DFT (PBEsol) gives AuCuCl6 (R-3) (remark: doubtful: the gap is so narrow that the bands may be crossed or inverted) a theoretical min. direct gap of 0.179 eV.

rigid-ion Morse (force field) predicts that Mg3Zn2O5 (C2/m) (-1.5% biaxial strain in the (010) plane) has an energy difference ΔE with respect to the unstrained lattice of 4.827 meV atom⁻¹ and an average in-plane stress (tensile positive) of -5.645 GPa.